{"compound": "lanthanum-doped Al0.75Sc0.25N, hexagonal BN-like polymorph with planarity enforced, 8.33% cation-site doping", "system": "on a wurtzite-phase (0001) template at -2% epitaxial strain, single quasirandom Al32Sc12La4N48 supercell", "method": "r2SCAN+rVV10", "volume per cation site [Å³]": 22.60, "c/a ratio": 1.555, "mean in-plane stress (positive if tensile) [GPa]": -27.4}
{"compound": "w-Al0.75Sc0.25N:Y with Y at 2.08% of cation sites", "system": "zero stress, one Al35Sc12YN48 special quasirandom structure (SQS)", "method": "r2SCAN+rVV10", "volume per cation site [Å³]": 22.70, "c/a ratio": 1.552, "mean internal parameter u": 0.3912}
{"compound": "polar orthorhombic HfO2 (space group 29) with a cation-site Ti fraction of 12.5%", "system": "(001) film, in-plane biaxial strain 0%, a single quasi-random Hf28Ti4O64 configuration", "method": "r2SCAN+rVV10", "volume per cation site [Å³]": 32.54, "mean polar displacement of the anions from their fluorite sites [Å]": 0.279, "mean in-plane stress (positive if tensile) [GPa]": 0.0}
{"compound": "wurtzite AlN:Zn (12.5% of cation sites) with compensating N vacancies (4.17% of N sites)", "system": "zero pressure, single Al42Zn6N46 SQS realization, lowest switching path found with all atoms free to move independently, 48 f.u.", "method": "r2SCAN+rVV10", "volume per cation site (at the transition state) [Å³]": 21.70, "c/a ratio (at the transition state)": 1.618, "calculated band gap (at the transition state) [eV]": 1.31}
{"compound": "Al:Hf0.5Zr0.5O2 in the antipolar Pbca phase, 6.25 cation% Al, with compensating V_O on 1.56% of O sites", "system": "on a (001) polar-phase template at 0% epitaxial strain, in its own energetically favored orientation, one Hf15Zr15Al2O63 quasirandom configuration", "method": "r2SCAN+rVV10", "volume per cation site [Å³]": 32.87, "mean in-plane stress (positive if tensile) [GPa]": -0.4}
{"compound": "w-AlN:In with In at 8.33% of cation sites", "system": "(0001) film, in-plane biaxial strain -1%, a single quasi-random Al44In4N48 configuration", "method": "r2SCAN+rVV10", "volume per cation site [Å³]": 21.17, "c/a ratio": 1.630, "mean internal parameter u": 0.3784, "mean in-plane stress (positive if tensile) [GPa]": -4.9}
{"compound": "antipolar orthorhombic (Pbca) ZrO2 with Sc on 12.5% of the cation sites and Nb on 12.5% of the cation sites", "system": "stress-free, one quasi-random Zr24Sc4Nb4O64 cell", "method": "r2SCAN+rVV10", "volume per cation site [Å³]": 33.05}
{"compound": "Y-doped zinc-blende Ga0.75Sc0.25N (2.08% of cations replaced)", "system": "zero stress, one Ga35Sc12YN48 special quasirandom structure (SQS)", "method": "r2SCAN+rVV10", "volume per cation site [Å³]": 24.32}
{"compound": "polar orthorhombic (Pca21) Hf0.5Zr0.5O2 with Ca on 3.12% of the cation sites and compensating vacancies on 1.56% of the O sites", "system": "(001) film at -3% biaxial strain, one quasi-random Zr16Hf15CaO63 cell, uniform polarization reversal through the tetragonal structure", "method": "r2SCAN+rVV10", "volume per cation site (at the transition state) [Å³]": 32.28, "calculated band gap (at the transition state) [eV]": 4.32}
{"compound": "P42/nmc-phase Hf0.5Zr0.5O2 whose cation sites are 12.5% Cr and whose O sites are 3.12% vacant, the vacancies compensating the dopant", "system": "zero stress, one Hf14Zr14Cr4O62 special quasirandom structure (SQS)", "method": "r2SCAN+rVV10", "remark": "the tetragonal cell is distorted, and is tetragonal only on average", "volume per cation site [Å³]": 32.75, "net spin moment of the cell (from a start with parallel spins) [μB]": 12}
{"compound": "wurtzite Al0.75Sc0.25N with Hf on 2.08% of the cation sites and C on 2.08% of the anion sites", "system": "stress-free, one quasi-random Al35Sc12HfCN47 cell", "method": "r2SCAN+rVV10", "volume per cation site [Å³]": 22.65, "c/a ratio": 1.542, "mean internal parameter u": 0.3932}
{"compound": "Pca2₁ HfO2 with Gd on 3.12% and Ta on 3.12% of the cation sites", "system": "zero stress, one Hf30GdTaO64 special quasirandom structure (SQS)", "method": "r2SCAN+rVV10", "volume per cation site [Å³]": 33.26, "mean polar displacement of the anions from their fluorite sites [Å]": 0.286}
{"compound": "tetragonal (P42/nmc) HfO2 with Sr on 6.25% of the cation sites and compensating vacancies on 3.12% of the O sites", "system": "clamped to the polar phase's (001) plane at 0% biaxial strain, in its own lowest orientation, one quasi-random Hf30Sr2O62 cell", "method": "r2SCAN+rVV10", "remark": "the tetragonal cell is distorted, and is tetragonal only on average", "volume per cation site [Å³]": 33.63, "mean in-plane stress (positive if tensile) [GPa]": 0.3}
{"compound": "polar orthorhombic (Pca21) Hf0.5Zr0.5O2 with Gd on 6.25% of the cation sites and compensating vacancies on 1.56% of the O sites", "system": "on a (001) polar-phase template at +3% epitaxial strain, in its own energetically favored orientation, one Hf15Zr15Gd2O63 quasirandom configuration", "method": "r2SCAN+rVV10", "volume per cation site [Å³]": 35.12, "mean in-plane stress (positive if tensile) [GPa]": 8.3}
{"compound": "w-GaN:Gd with Gd at 33.3% of cation sites", "system": "(0001) film, in-plane biaxial strain 0%, a single quasi-random Ga32Gd16N48 configuration", "method": "r2SCAN+rVV10", "volume per cation site [Å³]": 26.87, "c/a ratio": 1.573, "mean internal parameter u": 0.3872, "mean in-plane stress (positive if tensile) [GPa]": 0.0}
{"compound": "polar orthorhombic (Pca21) Hf0.5Zr0.5O2 with Ga on 6.25% of the cation sites and compensating vacancies on 1.56% of the O sites", "system": "clamped to the polar phase's (001) plane at -1% biaxial strain, in its own lowest orientation, one quasi-random Hf15Zr15Ga2O63 cell", "method": "r2SCAN+rVV10", "volume per cation site [Å³]": 32.88, "mean in-plane stress (positive if tensile) [GPa]": -4.5}
{"compound": "polar o-phase ZrO2 with Ge replacing 12.5% of the cations plane by plane, in adjacent cation planes normal to its a axis", "system": "uniform P → −P switching, polar ↔ spacer layer conversion, unstressed Zr28Ge4O64 cell", "method": "r2SCAN+rVV10", "volume per cation site (at the transition state) [Å³]": 33.44, "calculated band gap (at the transition state) [eV]": 3.99}
{"compound": "polar orthorhombic (Pca21) Hf0.5Zr0.5O2 with Gd on 6.25% of the cation sites and Ta on 6.25% of the cation sites", "system": "stress-free, one quasi-random Hf14Zr14Gd2Ta2O64 cell, uniform polarization reversal with oxygen crossing the cation planes, through Pbcm", "method": "r2SCAN+rVV10", "remark": "4f levels left out", "volume per cation site (at the transition state) [Å³]": 32.99, "calculated band gap (at the transition state) [eV]": 4.16}
{"compound": "Gd/Ti co-doped o-HfO2 (nonpolar Pbcn, 12.5 cation% Gd, 6.25 cation% Ti, 3.12% of O sites vacant for charge compensation)", "system": "zero stress, one Hf26Gd4Ti2O62 special quasirandom structure (SQS)", "method": "r2SCAN+rVV10", "volume per cation site [Å³]": 36.97}
{"compound": "Bi:ZrO2 in the antipolar Pbca phase, 18.8 cation% Bi, with compensating V_O on 4.69% of O sites", "system": "zero stress, one Zr26Bi6O61 special quasirandom structure (SQS)", "method": "r2SCAN+rVV10", "volume per cation site [Å³]": 35.08}
{"compound": "gadolinium-doped AlN, hexagonal BN-like polymorph with planarity enforced, 16.7% cation-site doping", "system": "on a wurtzite-phase (0001) template at +1% epitaxial strain, single quasirandom Al40Gd8N48 supercell", "method": "r2SCAN+rVV10", "volume per cation site [Å³]": 21.54, "c/a ratio": 1.436, "mean in-plane stress (positive if tensile) [GPa]": -18.6}
{"compound": "w-Al0.83Sc0.17N:Gd with Gd at 4.17% of cation sites", "system": "zero stress, one Al38Sc8Gd2N48 special quasirandom structure (SQS)", "method": "r2SCAN+rVV10", "volume per cation site [Å³]": 22.48, "c/a ratio": 1.571, "mean internal parameter u": 0.3872}
{"compound": "polar orthorhombic (Pca21) HfO2 with Al on 6.25% of the cation sites, Sc on 6.25% of the cation sites and compensating vacancies on 3.12% of the O sites", "system": "stress-free, one quasi-random Hf28Al2Sc2O62 cell, uniform polarization reversal with oxygen crossing the cation planes, through Pbcm", "method": "r2SCAN+rVV10", "volume per cation site (at the transition state) [Å³]": 32.24, "calculated band gap (at the transition state) [eV]": 3.82}
{"compound": "polar orthorhombic (Pca21) ZrO2 with Gd on 6.25% of the cation sites and compensating vacancies on 1.56% of the O sites", "system": "(111) thin film, in-plane biaxial strain +1%, one Zr30Gd2O63 quasirandom supercell, homogeneous ferroelectric switching along the Pbcm path in which O²⁻ penetrates the cation planes", "method": "r2SCAN+rVV10", "remark": "4f levels left out", "volume per cation site (at the transition state) [Å³]": 34.19, "calculated band gap (at the transition state) [eV]": 3.53}
{"compound": "layered hexagonal (held flat) AlN with Zn on 4.17% of the cation sites and Zr on 4.17% of the cation sites", "system": "stress-free, one quasi-random Al44Zn2Zr2N48 cell", "method": "r2SCAN+rVV10", "volume per cation site [Å³]": 19.96, "c/a ratio": 1.265}
{"compound": "tetragonal ZrO2 in P42/nmc with Y at 12.5% and Ce at 6.25% of the cation sites and O vacancies at 3.12% of the O sites for charge neutrality", "system": "zero stress, one Zr26Y4Ce2O62 special quasirandom structure (SQS)", "method": "r2SCAN+rVV10", "volume per cation site [Å³]": 34.33}
{"compound": "wurtzite AlN with B on 4.17% of the cation sites and Lu on 4.17% of the cation sites", "system": "stress-free, one quasi-random Al44B2Lu2N48 cell", "method": "r2SCAN+rVV10", "volume per cation site [Å³]": 20.76, "c/a ratio": 1.599, "mean internal parameter u": 0.3817}
{"compound": "tetragonal (P42/nmc) HfO2 with Sr on 3.12% of the cation sites and compensating vacancies on 1.56% of the O sites", "system": "clamped to the polar phase's (111) plane at -3% biaxial strain, in its own lowest orientation, one quasi-random Hf31SrO63 cell", "method": "r2SCAN+rVV10", "remark": "the tetragonal cell is distorted, and is tetragonal only on average", "volume per cation site [Å³]": 33.55, "mean in-plane stress (positive if tensile) [GPa]": -1.5}
{"compound": "La:HfO2 in the antipolar Pbca phase, 12.5 cation% La, with compensating V_O on 3.12% of O sites", "system": "zero stress, one Hf28La4O62 special quasirandom structure (SQS)", "method": "r2SCAN+rVV10", "volume per cation site [Å³]": 34.29}
{"compound": "P42/nmc-phase ZrO2 whose cation sites are 3.12% Sr and whose O sites are 1.56% vacant, the vacancies compensating the dopant", "system": "on a (111) polar-phase template at -2% epitaxial strain, in its own energetically favored orientation, one Zr31SrO63 quasirandom configuration", "method": "r2SCAN+rVV10", "volume per cation site [Å³]": 33.74, "mean in-plane stress (positive if tensile) [GPa]": -2.2}
{"compound": "polar orthorhombic (Pca21) Hf0.5Zr0.5O2 with Y on 6.25% of the cation sites and compensating vacancies on 1.56% of the O sites", "system": "uniform switching through the tetragonal structure, (111) film, ε_biax = +3%, one quasirandom Hf15Zr15Y2O63 cell", "method": "r2SCAN+rVV10", "remark": "the tetragonal structure is distorted", "volume per cation site (at the transition state) [Å³]": 34.64, "calculated band gap (at the transition state) [eV]": 4.05}
{"compound": "rock salt AlN with Sc on 4.17% of the cation sites", "system": "stress-free, one quasi-random Al46Sc2N48 cell", "method": "r2SCAN+rVV10", "volume per cation site [Å³]": 16.71}